{"compound": "Nb3Rh", "space_group": "No. 225", "system": "neutral niobium on the rhodium site, calculated in a cell of 32 atoms", "method": "r2SCAN+SOC", "electronic density of states near the Fermi level (within about 0.4 eV) [states/eV per atom]": 0.675}
{"compound": "HfNi6Si4", "space_group": "No. 187", "system": "neutral nickel vacancy (11-fold site), calculated in a cell of 33 atoms", "method": "HSE06 hybrid DFT", "remark": "doubtful: the average over energy may be far from the value at the Fermi level itself, and can even change the other way", "electronic density of states near the Fermi level (within about 0.4 eV) [states/eV per atom]": 0.353}
{"compound": "Pt2CuZn", "space_group": "P4/mmm", "system": "Cd substituting for Zn, 1 in 8", "method": "r2SCAN meta-GGA", "remark": "doubtful: the average over energy may be far from the value at the Fermi level itself, and can even change the other way", "electronic density of states near the Fermi level (within about 0.4 eV) [states/eV per atom]": 0.501}
{"compound": "Cu2CdSiSe4", "space_group": "No. 39", "method": "DFT (PBEsol)", "electronic density of states near the Fermi level (within about 0.4 eV) [states/eV per atom]": 0.259}
{"compound": "Ti2CN", "space_group": "No. 156", "system": "hafnium dopant on a titanium site (site 6 of 6), 1 out of 24", "method": "DFT (PBEsol)", "electronic density of states near the Fermi level (within about 0.4 eV) [states/eV per atom]": 0.305}
{"compound": "tantalum(IV) selenide", "space_group": "No. 187", "system": "palladium dopant on a tantalum site (site 1 of 3), 1 out of 16", "method": "rVV10", "remark": "doubtful: the cells may differ in a second way, such as a distortion that only some of them made, so their differences needn't come from the stated change", "electronic density of states near the Fermi level (within about 0.4 eV) [states/eV per atom]": 0.606}
{"compound": "SnGe4C", "space_group": "No. 119", "method": "r2SCAN+D3(BJ)", "electronic density of states near the Fermi level (within about 0.4 eV) [states/eV per atom]": 0.177}
{"compound": "Sc4Ag2LiMg", "space_group": "Amm2", "method": "r2SCAN meta-GGA", "electronic density of states near the Fermi level (within about 0.4 eV) [states/eV per atom]": 0.933}